First-principles data

With r2SCAN, we obtain for an O atom (bonded to 2 In and 1 Ga; to 3 In and 1 Ga without the defect; 3.59 Å from the defect) at an O vacancy holding two H (charge +2; as one H on metal and a hydroxyl; the missing O was bonded to 1 Ga and 3 Zn; nearest metals Zn at 1.9 Å, Zn at 2.0 Å, Zn at 2.3 Å, Ga at 3.1 Å and Zn at 3.4 Å) in a-InGaZnO (In:Ga:Zn = 2:1:3) (remark: not checked against measurements; a learned potential made the glass; without the cell's charged background, about 0.2 eV higher per unit of positive charge; with the core hole its sign may differ) an initial-state chemical shift of the O 1s binding energy from its mean in the defect-free film of -0.29 eV and an O 1s binding energy shift without final-state effects, relative to the same atom in the absence of the defect of -0.44 eV. Calculations on interstitial H (charge +1) in amorphous In-Zn-O with In:Zn = 1:5 with r2SCAN (remark: not checked against measurements; a learned potential made the glass; without the cell's charged background, about 0.2 eV higher per unit of positive charge; with the core hole its sign may differ; some sites include a lasting rearrangement of the glass) yield an initial-state O 1s core-electron binding energy shift (ΔCEBE) from the same atoms in the defect-free host, averaged over non-hydroxyl O within 4 Å of the defect, mean of 27 sites sampled of 0.06 eV, an initial-state O 1s ⟨EB(with defect) − EB(without defect)⟩ over the same non-OH O atoms within 4 Å of the defect (minimum of 27 sites) of -0.14 eV and an initial-state O 1s core-level shift (CLS) in binding energy, averaged over non-OH O within a 4 Å radius of the defect versus the same atoms in the pristine host, highest among 27 defect sites of 0.26 eV. With r2SCAN, we obtain for an O atom (bonded to 3 Ga; 2.91 Å from the defect) at an O vacancy holding two H (charge 0; as two H on metals; the missing O was bonded to 3 Ga; nearest metals Ga at 1.8 Å, Ga at 2.1 Å, Ga at 2.2 Å, Ga at 3.1 Å and Zn at 3.4 Å) in amorphous Ga-Zn-O with Ga:Zn = 5:1 (remark: not checked against measurements; a learned potential made the glass; with the core hole its sign may differ) an initial-state chemical shift of the O 1s binding energy from its mean in the defect-free film of -0.06 eV and an O 1s binding energy shift without final-state effects, relative to the same atom in the absence of the defect of 0.04 eV. Calculations on an O atom (bonded to 2 Ga; 3.29 Å from the defect) at an O vacancy holding two H (charge 0; as two H on metals; the missing O was bonded to 2 In and 1 Ga; nearest metals Ga at 1.9 Å, Ga at 2.7 Å, In at 2.9 Å, Ga at 3.2 Å and In at 3.3 Å) in amorphous In-Ga-O with In:Ga = 1:2 with r2SCAN (remark: not checked against measurements; a learned potential made the glass; with the core hole its sign may differ) yield an initial-state chemical shift of the O 1s binding energy from its mean in the defect-free film of -1.10 eV and an O 1s binding energy shift without final-state effects, relative to the same atom in the absence of the defect of -0.13 eV. With r2SCAN, we obtain for an O atom (bonded to 4 Zn; 3.51 Å from the defect) at an O vacancy with one H 2.0 Å away (charge -1; as H on metal; the missing O was bonded to 1 In and 3 Zn; the metals nearest to the vacant site are In at 1.6 Å, Zn at 1.9 Å, Zn at 2.1 Å, Zn at 2.6 Å and Zn at 3.3 Å) in amorphous In-Zn-O with In:Zn = 1:1 (remark: not checked against measurements; a learned potential made the glass; it may ionize in a larger cell; metals trap two of the electrons, and in HSE06 such forms are almost never as stable as charge +1; without the cell's charged background, about 0.2 eV higher per unit of positive charge; with the core hole its sign may differ) an initial-state chemical shift of the O 1s binding energy from its mean in the defect-free film of -0.15 eV and an O 1s binding energy shift without final-state effects, relative to the same atom in the absence of the defect of -0.09 eV. Calculations on an O atom (bonded to 2 In and 2 Zn; 2.08 Å from the defect) at an O vacancy holding two H (charge +2; as one H on metal and a hydroxyl; the missing O was bonded to 1 In and 3 Zn; nearest metals Zn at 1.7 Å, In at 1.9 Å, Zn at 2.2 Å, Zn at 2.7 Å and In at 3.3 Å) in amorphous In-Zn oxide (In:Zn = 1:2) with r2SCAN (remark: not checked against measurements; a learned potential made the glass; without the cell's charged background, about 0.2 eV higher per unit of positive charge; with the core hole its sign may differ) yield an initial-state chemical shift of the O 1s binding energy from its mean in the defect-free film of 0.13 eV and an O 1s binding energy shift without final-state effects, relative to the same atom in the absence of the defect of 0.21 eV. With r2SCAN, we obtain for an O atom (bonded to 2 Ga and 1 Zn; to 3 Ga and 1 Zn without the defect; 2.79 Å from the defect) at an O vacancy with one H 3.9 Å away (charge -1; as H on metal; the missing O was bonded to 1 In and 2 Ga; the metals nearest to the vacant site are In at 1.4 Å, Ga at 1.7 Å, Zn at 2.2 Å, Ga at 2.8 Å and Zn at 3.6 Å) in a-InGaZnO (In:Ga:Zn = 1:2:1) (remark: not checked against measurements; a learned potential made the glass; metals trap two of the electrons, and in HSE06 such forms are almost never as stable as charge +1; without the cell's charged background, about 0.2 eV higher per unit of positive charge; with the core hole its sign may differ) an initial-state chemical shift of the O 1s binding energy from its mean in the defect-free film of 0.13 eV and an O 1s binding energy shift without final-state effects, relative to the same atom in the absence of the defect of -0.12 eV. With r2SCAN, we obtain for an O atom (bonded to 4 In; 2.87 Å from the defect) at interstitial H (charge +1; as a hydroxyl; nearest metals In at 2.7 Å, In at 2.7 Å, In at 2.8 Å, In at 2.9 Å and In at 3.0 Å) in amorphous In-Ga-O with In:Ga = 3:1 (remark: not checked against measurements; a learned potential made the glass; includes a lasting rearrangement of the glass; without the cell's charged background, about 0.2 eV higher per unit of positive charge; with the core hole its sign may differ) an initial-state chemical shift of the O 1s binding energy from its mean in the defect-free film of 0.18 eV and an O 1s binding energy shift without final-state effects, relative to the same atom in the absence of the defect of -0.04 eV. With r2SCAN, we obtain for an O atom (bonded to 3 Ga; 2.58 Å from the defect) at an O vacancy holding one H (charge +1; as H on metal; the missing O was bonded to 1 In and 3 Ga; nearest metals Ga at 1.9 Å, Ga at 2.1 Å, Ga at 2.5 Å, In at 2.5 Å and Ga at 3.2 Å) in a-InGaZnO (In:Ga:Zn = 1:4:1) (remark: not checked against measurements; a learned potential made the glass; without the cell's charged background, about 0.2 eV higher per unit of positive charge; with the core hole its sign may differ) an initial-state chemical shift of the O 1s binding energy from its mean in the defect-free film of 0.21 eV and an O 1s binding energy shift without final-state effects, relative to the same atom in the absence of the defect of 0.23 eV. With r2SCAN, we obtain for an O atom (bonded to 1 Ga and 3 Zn; 2.63 Å from the defect) at an O vacancy holding one H (charge -1; as H on metal; the missing O was bonded to 2 Ga and 1 Zn; nearest metals Zn at 1.8 Å, Ga at 1.9 Å, Ga at 2.1 Å, Zn at 2.7 Å and Ga at 3.4 Å) in amorphous Ga-Zn-O with Ga:Zn = 1:2 (remark: not checked against measurements; a learned potential made the glass; metals trap two of the electrons, and in HSE06 such forms are almost never as stable as charge +1; without the cell's charged background, about 0.2 eV higher per unit of positive charge; with the core hole its sign may differ) an initial-state chemical shift of the O 1s binding energy from its mean in the defect-free film of 0.24 eV and an O 1s binding energy shift without final-state effects, relative to the same atom in the absence of the defect of -0.01 eV. With r2SCAN, we obtain for an O atom (bonded to 4 In; 3.58 Å from the defect) at interstitial H (charge +1; as a hydroxyl; nearest metals In at 2.6 Å, In at 2.7 Å, In at 2.8 Å, In at 2.9 Å and In at 3.0 Å) in amorphous In-Zn oxide (In:Zn = 5:1) (remark: not checked against measurements; a learned potential made the glass; without the cell's charged background, about 0.2 eV higher per unit of positive charge; with the core hole its sign may differ) an initial-state chemical shift of the O 1s binding energy from its mean in the defect-free film of 0.21 eV and an O 1s binding energy shift without final-state effects, relative to the same atom in the absence of the defect of 0.19 eV. With r2SCAN, we obtain for an O atom (bonded to 3 In and 1 Zn; 2.86 Å from the defect) at an O vacancy (charge +2; the missing O was bonded to 2 In and 1 Zn; nearest metals In at 2.3 Å, Zn at 2.4 Å, In at 2.6 Å, Zn at 2.9 Å and In at 3.1 Å) in a-InGaZnO (In:Ga:Zn = 4:1:1) (remark: not checked against measurements; a learned potential made the glass; without the cell's charged background, about 0.2 eV higher per unit of positive charge; with the core hole its sign may differ) an initial-state chemical shift of the O 1s binding energy from its mean in the defect-free film of 0.31 eV and an O 1s binding energy shift without final-state effects, relative to the same atom in the absence of the defect of 0.21 eV. Calculations on an O atom (bonded to 3 In and 1 Ga; 2.59 Å from the defect) at interstitial H (charge +1; as a hydroxyl; nearest metals In at 2.5 Å, In at 2.5 Å, In at 2.6 Å, In at 2.9 Å and Ga at 3.0 Å) in amorphous In-Ga-O with In:Ga = 2:1 with r2SCAN (remark: not checked against measurements; a learned potential made the glass; without the cell's charged background, about 0.2 eV higher per unit of positive charge; with the core hole its sign may differ) yield an initial-state chemical shift of the O 1s binding energy from its mean in the defect-free film of 0.14 eV and an O 1s binding energy shift without final-state effects, relative to the same atom in the absence of the defect of -0.07 eV. Calculations on an O atom (bonded to 3 In; 3.03 Å from the defect) at an O vacancy (charge 0; the missing O was bonded to 2 In and 2 Ga; nearest metals In at 2.0 Å, Ga at 2.0 Å, Ga at 2.4 Å, In at 2.9 Å and In at 3.4 Å) in amorphous In-Ga-O with In:Ga = 1:1 with r2SCAN (remark: not checked against measurements; a learned potential made the glass; with the core hole its sign may differ) yield an initial-state chemical shift of the O 1s binding energy from its mean in the defect-free film of -0.19 eV and an O 1s binding energy shift without final-state effects, relative to the same atom in the absence of the defect of 0.17 eV. With r2SCAN, we obtain for an O atom (bonded to 2 Ga and 1 Zn; 3.46 Å from the defect) at an O vacancy (charge +2; the missing O was bonded to 3 Ga; nearest metals Ga at 2.3 Å, Ga at 2.4 Å, Ga at 2.7 Å, Zn at 2.9 Å and Ga at 3.1 Å) in amorphous Ga-Zn-O with Ga:Zn = 2:1 (remark: not checked against measurements; a learned potential made the glass; includes a lasting rearrangement of the glass; without the cell's charged background, about 0.2 eV higher per unit of positive charge; with the core hole its sign may differ) an initial-state chemical shift of the O 1s binding energy from its mean in the defect-free film of 0.48 eV and an O 1s binding energy shift without final-state effects, relative to the same atom in the absence of the defect of 0.45 eV. Calculations on an O atom (neighbours In at 2.08 Å (which has 5 O), In at 2.20 Å (6 O), In at 2.29 Å (5 O), In at 2.45 Å (6 O); 2.32 Å from the defect) at an O vacancy (charge +2; the missing O was bonded to 4 In; nearest metals In at 2.5 Å, In at 2.5 Å, In at 2.5 Å, In at 2.7 Å and In at 3.5 Å) in In2O3 in the amorphous phase with r2SCAN (remark: not checked against measurements; a learned potential made the glass; without the cell's charged background, about 0.2 eV higher per unit of positive charge; with the core hole its sign may differ) yield an initial-state chemical shift of the O 1s binding energy from its mean in the defect-free film of 0.25 eV and an O 1s binding energy shift without final-state effects, relative to the same atom in the absence of the defect of 0.76 eV. Calculations on an O atom (bonded to 1 In, 1 Ga and 1 Zn; 3.18 Å from the defect) at interstitial H (charge -1; as a hydroxyl; nearest metals Ga at 2.3 Å, Ga at 2.3 Å, Ga at 2.7 Å, In at 2.8 Å and In at 2.9 Å) in a-InGaZnO (In:Ga:Zn = 2:3:1) with r2SCAN (remark: not checked against measurements; a learned potential made the glass; metals trap two of the electrons, and in HSE06 such forms are almost never as stable as charge +1; without the cell's charged background, about 0.2 eV higher per unit of positive charge; with the core hole its sign may differ) yield an initial-state chemical shift of the O 1s binding energy from its mean in the defect-free film of 0.24 eV and an O 1s binding energy shift without final-state effects, relative to the same atom in the absence of the defect of 0.02 eV. With r2SCAN, we obtain for an O atom (bonded to 3 In and 1 Zn; 3.53 Å from the defect) at interstitial H (charge -1; as a hydroxyl; nearest metals In at 2.3 Å, Zn at 2.4 Å, In at 2.5 Å, In at 2.7 Å and In at 2.9 Å) in a-InGaZnO (In:Ga:Zn = 10:1:1) (remark: not checked against measurements; a learned potential made the glass; it may ionize in a larger cell; metals trap two of the electrons, and in HSE06 such forms are almost never as stable as charge +1; includes a lasting rearrangement of the glass; without the cell's charged background, about 0.2 eV higher per unit of positive charge; with the core hole its sign may differ) an initial-state chemical shift of the O 1s binding energy from its mean in the defect-free film of 0.22 eV and an O 1s binding energy shift without final-state effects, relative to the same atom in the absence of the defect of -0.01 eV. With r2SCAN, we obtain for an O atom (bonded to 2 In and 2 Zn; to 1 In and 3 Zn without the defect; 2.58 Å from the defect) at an O vacancy holding one H (charge +1; as H on metal; the missing O was bonded to 1 In and 2 Zn; nearest metals Zn at 1.9 Å, Zn at 2.0 Å, In at 2.3 Å, Zn at 2.8 Å and Zn at 3.1 Å) in a-InGaZnO (In:Ga:Zn = 5:1:6) (remark: not checked against measurements; a learned potential made the glass; includes a lasting rearrangement of the glass; without the cell's charged background, about 0.2 eV higher per unit of positive charge; with the core hole its sign may differ) an initial-state chemical shift of the O 1s binding energy from its mean in the defect-free film of 0.00 eV and an O 1s binding energy shift without final-state effects, relative to the same atom in the absence of the defect of 0.07 eV. With r2SCAN, we obtain for an O atom (bonded to 1 In and 3 Zn; 3.01 Å from the defect) at an O vacancy holding two H (charge +2; as one H on metal and a hydroxyl; the missing O was bonded to 1 In and 2 Zn; nearest metals Zn at 1.9 Å, Zn at 2.0 Å, In at 2.1 Å, In at 3.3 Å and Ga at 3.4 Å) in amorphous In-Ga-Zn oxide (In:Ga:Zn = 3:1:2) (remark: not checked against measurements; a learned potential made the glass; without the cell's charged background, about 0.2 eV higher per unit of positive charge; with the core hole its sign may differ) an initial-state chemical shift of the O 1s binding energy from its mean in the defect-free film of -0.37 eV and an O 1s binding energy shift without final-state effects, relative to the same atom in the absence of the defect of 0.16 eV. With r2SCAN, we obtain for an O atom (bonded to 1 In, 1 Ga and 1 Zn; 3.15 Å from the defect) at interstitial H (charge -1; as a hydroxyl; nearest metals Ga at 2.3 Å, In at 2.3 Å, In at 2.6 Å, In at 2.9 Å and Ga at 2.9 Å) in a-InGaZnO (In:Ga:Zn = 3:2:1) (remark: not checked against measurements; a learned potential made the glass; it may ionize in a larger cell; metals trap two of the electrons, and in HSE06 such forms are almost never as stable as charge +1; without the cell's charged background, about 0.2 eV higher per unit of positive charge; with the core hole its sign may differ) an initial-state chemical shift of the O 1s binding energy from its mean in the defect-free film of -0.09 eV and an O 1s binding energy shift without final-state effects, relative to the same atom in the absence of the defect of 0.19 eV. Calculations on an O atom (bonded to 4 Zn; 3.44 Å from the defect) at interstitial H (charge -1; as H on metal; nearest metals Zn at 1.6 Å, Zn at 1.7 Å, Ga at 3.3 Å, Zn at 3.4 Å and Zn at 3.5 Å) in amorphous Ga-Zn-O with Ga:Zn = 1:5 with r2SCAN (remark: not checked against measurements; a learned potential made the glass; usually not the lowest form at this charge; includes a lasting rearrangement of the glass; without the cell's charged background, about 0.2 eV higher per unit of positive charge; with the core hole its sign may differ) yield an initial-state chemical shift of the O 1s binding energy from its mean in the defect-free film of 0.10 eV and an O 1s binding energy shift without final-state effects, relative to the same atom in the absence of the defect of 0.11 eV. Calculations on an O atom (bonded to 2 Ga and 1 Zn; 2.87 Å from the defect) at interstitial H (charge +1; as a hydroxyl; nearest metals Ga at 2.4 Å, Zn at 2.4 Å, Ga at 3.0 Å, Zn at 3.1 Å and Zn at 3.5 Å) in amorphous Ga-Zn-O with Ga:Zn = 1:1 with r2SCAN (remark: not checked against measurements; a learned potential made the glass; without the cell's charged background, about 0.2 eV higher per unit of positive charge; with the core hole its sign may differ) yield an initial-state chemical shift of the O 1s binding energy from its mean in the defect-free film of -0.01 eV and an O 1s binding energy shift without final-state effects, relative to the same atom in the absence of the defect of 0.02 eV. Calculations on an O atom (bonded to 3 In; 3.91 Å from the defect) at an O vacancy (charge +2; the missing O was bonded to 2 In and 2 Zn; nearest metals Zn at 2.1 Å, In at 2.2 Å, In at 2.4 Å, Zn at 3.1 Å and In at 3.8 Å) in a-InGaZnO (In:Ga:Zn = 3:1:1) with r2SCAN (remark: not checked against measurements; a learned potential made the glass; without the cell's charged background, about 0.2 eV higher per unit of positive charge; with the core hole its sign may differ) yield an initial-state chemical shift of the O 1s binding energy from its mean in the defect-free film of 0.09 eV and an O 1s binding energy shift without final-state effects, relative to the same atom in the absence of the defect of 0.15 eV. With r2SCAN, we obtain for an O atom (bonded to 3 Ga; 2.86 Å from the defect) (the lower in shift of 2 such) at interstitial H (charge +1; as a hydroxyl; nearest metals Ga at 2.5 Å, Ga at 2.5 Å, Ga at 2.8 Å, Ga at 2.9 Å and Ga at 3.2 Å) in Ga2O3 in the amorphous phase (remark: not checked against measurements; a learned potential made the glass; includes a lasting rearrangement of the glass; without the cell's charged background, about 0.2 eV higher per unit of positive charge; with the core hole its sign may differ) an initial-state chemical shift of the O 1s binding energy from its mean in the defect-free film of 0.03 eV and an O 1s binding energy shift without final-state effects, relative to the same atom in the absence of the defect of 0.09 eV. Calculations on an O atom (bonded to 3 In and 1 Zn; 3.17 Å from the defect) at an O vacancy holding one H (charge +1; as H on metal; the missing O was bonded to 3 In; nearest metals In at 2.0 Å, In at 2.3 Å, In at 2.4 Å, In at 3.1 Å and In at 3.2 Å) in amorphous In-Zn-O with In:Zn = 2:1 with r2SCAN (remark: not checked against measurements; a learned potential made the glass; the structure isn't a minimum in HSE06; without the cell's charged background, about 0.2 eV higher per unit of positive charge; with the core hole its sign may differ) yield an initial-state chemical shift of the O 1s binding energy from its mean in the defect-free film of 0.08 eV and an O 1s binding energy shift without final-state effects, relative to the same atom in the absence of the defect of 0.08 eV. With r2SCAN, we obtain for an O atom (bonded to 2 In and 1 Ga; 3.33 Å from the defect) at an O vacancy holding one H (charge -1; as H on metal; the missing O was bonded to 1 In, 1 Ga and 1 Zn; nearest metals Ga at 1.5 Å, In at 1.8 Å, Zn at 2.1 Å, In at 3.6 Å and In at 3.6 Å) in amorphous In-Ga-Zn oxide (In:Ga:Zn = 2:1:1) (remark: not checked against measurements; a learned potential made the glass; it may ionize in a larger cell; metals trap two of the electrons, and in HSE06 such forms are almost never as stable as charge +1; without the cell's charged background, about 0.2 eV higher per unit of positive charge; with the core hole its sign may differ) an initial-state chemical shift of the O 1s binding energy from its mean in the defect-free film of -0.46 eV and an O 1s binding energy shift without final-state effects, relative to the same atom in the absence of the defect of -0.22 eV. With r2SCAN, we obtain for an O atom (bonded to 1 In, 2 Ga and 1 Zn; 2.70 Å from the defect) at an O vacancy (charge 0; the missing O was bonded to 1 In and 2 Ga; nearest metals Ga at 1.6 Å, Ga at 1.8 Å, In at 2.5 Å, Ga at 3.0 Å and Zn at 3.2 Å) in a-InGaZnO (In:Ga:Zn = 1:3:2) (remark: not checked against measurements; a learned potential made the glass; with the core hole its sign may differ) an initial-state chemical shift of the O 1s binding energy from its mean in the defect-free film of -0.01 eV and an O 1s binding energy shift without final-state effects, relative to the same atom in the absence of the defect of 0.14 eV. With r2SCAN, we obtain for an O atom (bonded to 1 In and 3 Zn; 3.83 Å from the defect) at interstitial H (charge -1; as a hydroxyl; nearest metals Zn at 2.5 Å, Zn at 2.6 Å, Ga at 2.7 Å, In at 2.9 Å and Zn at 3.0 Å) in amorphous In-Ga-Zn oxide (In:Ga:Zn = 1:1:2) (remark: not checked against measurements; a learned potential made the glass; metals trap two of the electrons, and in HSE06 such forms are almost never as stable as charge +1; includes a lasting rearrangement of the glass; without the cell's charged background, about 0.2 eV higher per unit of positive charge; with the core hole its sign may differ) an initial-state chemical shift of the O 1s binding energy from its mean in the defect-free film of -0.02 eV and an O 1s binding energy shift without final-state effects, relative to the same atom in the absence of the defect of 0.15 eV. With r2SCAN, we obtain for an O atom (bonded to 2 In and 1 Zn; 3.75 Å from the defect) at an O vacancy with one H 3.4 Å away (charge -1; as H on metal; the missing O was bonded to 1 In, 1 Ga and 2 Zn; the metals nearest to the vacant site are In at 1.4 Å, In at 2.1 Å, In at 2.1 Å, Zn at 3.0 Å and Ga at 3.4 Å) in a-InGaZnO (In:Ga:Zn = 4:2:3) (remark: not checked against measurements; a learned potential made the glass; metals trap two of the electrons, and in HSE06 such forms are almost never as stable as charge +1; without the cell's charged background, about 0.2 eV higher per unit of positive charge; with the core hole its sign may differ) an initial-state chemical shift of the O 1s binding energy from its mean in the defect-free film of -1.08 eV and an O 1s binding energy shift without final-state effects, relative to the same atom in the absence of the defect of -0.12 eV. Calculations on an O atom (bonded to 3 In and 1 Ga; 3.97 Å from the defect) at interstitial H (charge -1; as H on metal; nearest metals In at 1.8 Å, Zn at 2.5 Å, Ga at 2.9 Å, In at 3.1 Å and Ga at 3.1 Å) in amorphous InGaZnO4 (cooled at 3 K/ps) with r2SCAN (remark: not checked against measurements; a learned potential made the glass; usually not the lowest form at this charge; includes a lasting rearrangement of the glass; without the cell's charged background, about 0.2 eV higher per unit of positive charge; with the core hole its sign may differ) yield an initial-state chemical shift of the O 1s binding energy from its mean in the defect-free film of -0.15 eV and an O 1s binding energy shift without final-state effects, relative to the same atom in the absence of the defect of -0.19 eV. Calculations on an O atom (bonded to 3 In and 1 Zn; 2.72 Å from the defect) at two interstitial H from a split H2 (charge 0; as one H on metal and a hydroxyl; the metals nearest to either H are Zn at 1.6 Å, In at 2.7 Å, In at 2.8 Å, Zn at 2.8 Å and In at 3.1 Å) in a-InGaZnO (In:Ga:Zn = 2:1:2) with r2SCAN (remark: not checked against measurements; a learned potential made the glass; with the core hole its sign may differ) yield an initial-state chemical shift of the O 1s binding energy from its mean in the defect-free film of 0.11 eV and an O 1s binding energy shift without final-state effects, relative to the same atom in the absence of the defect of -0.41 eV.